When antimony on a lattice site (Sb_Se) in trigonal Se (1 out of 27) is calculated with vdW-DF-C09 (remark: doubtful: it includes the strain energy of another functional's geometry), the substitutional energy is -0.15 eV. We ran PBE on lead at the gallium position (Pb_Ga) in InGaZnO4 (R3m, #160) (1 out of 4) and found that its substitutional energy is 3.63 eV. We ran LDA on lead at the platinum position (Pb_Pt) in fluorite-type PtGa2 (Fm-3m, #225) (1 out of 8) (remark: doubtful: it includes the strain energy of another functional's geometry) and found that its substitutional energy is 2.19 eV. We ran LDA on hafnium at the calcium position (Hf_Ca) in CaGaN (P4/nmm, #129) (1 out of 8) (remark: doubtful: it includes the strain energy of another functional's geometry) and found that its substitutional energy is -2.05 eV. When nickel at the platinum position (Ni_Pt) in YPtBi (F-43m, #216) (1 out of 8) is calculated with r2SCAN (remark: doubtful), the substitutional energy is 1.33 eV. When silicon at the nitrogen position (Si_N) (next to 3 Al and 1 Ga) in Ga4AlN3P2 (Cm, #8) (1 out of 9) is calculated with PBEsol, the substitutional energy is 2.92 eV. When silicon at the aluminum position (Si_Al) (site 1 of 3) in Al3GaO6 (Cm, #8) (1 out of 9) is calculated with MACE-MPA-0 (machine-learned potential), the substitutional energy is 2.24 eV. When gallium at the hafnium position (Ga_Hf) (site 1 of 2) in HfSeS (P3m1, #156) (1 out of 8) is calculated with PBE+D3(BJ), the substitutional energy is 3.96 eV. We ran WC on Sn substituting for Al in BaAlSiH (P3m1) (under +0.5% of biaxial strain in the (0001) plane (on the ordered crystal's own axes), 1 in 9) (remark: doubtful: it includes the strain energy of another functional's geometry) and found that its substitutional energy is 0.81 eV. We ran LDA on chlorine at the selenium position (Cl_Se) (next to 3 In) in In3GaSe2S2 (R3m, #160) (1 out of 8) (remark: doubtful: it includes the strain energy of another functional's geometry) and found that its substitutional energy is -0.09 eV. When tin at the aluminum position (Sn_Al) (next to 9 Al and 3 Ti) in TiMoAl10 (R-3, #148) (1 out of 40) is calculated with PBE, the substitutional energy is 0.74 eV. We ran PBEsol on aluminum at the silicon position (Al_Si) in CuGa2SiN4 (P-6m2, #187) (1 out of 4) and found that its substitutional energy is 0.05 eV. When silicon at the aluminum position (Si_Al) (site 1 of 3) in InAlPAs (P3m1, #156) (1 out of 9) is calculated with PBEsol, the substitutional energy is 1.46 eV. We ran PBE+D3(BJ) on oxygen at the nitrogen position (O_N) (site 1 of 2) in β-Ge3N4 (P63/m, #176) (1 out of 16) (remark: doubtful: it includes the strain energy of another functional's geometry) and found that its substitutional energy is -0.62 eV. When zirconium at the titanium position (Zr_Ti) in HfTiC2 (R-3m, #166) (1 out of 7) is calculated with PBE, the substitutional energy is 0.08 eV. We ran r2SCAN on cadmium at the gallium position (Cd_Ga) (site 2 of 2) in Ga2AlInO6 (R3, #146) (1 out of 8) (remark: doubtful: it includes the strain energy of another functional's geometry) and found that its substitutional energy is 4.08 eV. We ran PBE on molybdenum at the niobium position (Mo_Nb) in HfNbCN (R3m, #160) (1 out of 7) and found that its substitutional energy is 1.45 eV. When antimony at the niobium position (Sb_Nb) in Li2NbOsO6 (R-3, #148) (1 out of 4) is calculated with LDA (remark: doubtful: it includes the strain energy of another functional's geometry), the substitutional energy is 5.86 eV. When gold at the silver position (Au_Ag) in AgCuAl2 (P4mm, #99) (1 out of 8) is calculated with PBE (remark: doubtful: it includes the strain energy of another functional's geometry), the substitutional energy is -0.51 eV. We ran optB88-vdW on oxygen at the sulfur position (O_S) (site 2 of 2) in 4H-SnS2 (1 out of 16) (remark: doubtful: it includes the strain energy of another functional's geometry) and found that its substitutional energy is -1.02 eV. When Ta substituting for V in Zr3VC4 (Pm-3m) (1 in 4) is calculated with optB88-vdW (remark: doubtful: it includes the strain energy of another functional's geometry), the substitutional energy is -1.58 eV. We ran AM05 on zirconium at the titanium position (Zr_Ti) in Hf3TiN4 (Pm-3m, #221) (1 out of 4) (remark: doubtful: it includes the strain energy of another functional's geometry) and found that its substitutional energy is -0.19 eV. When chlorine at the selenium position (Cl_Se) in SiSe2 (C2/c, #15) (1 out of 24) is calculated with LDA (remark: doubtful: it includes the strain energy of another functional's geometry), the substitutional energy is 0.57 eV. When tin at the gallium position (Sn_Ga) in GaAl3P3As (Pmm2, #25) (1 out of 4) is calculated with PBEsol+D3(BJ) (remark: doubtful: it includes the strain energy of another functional's geometry), the substitutional energy is 1.49 eV.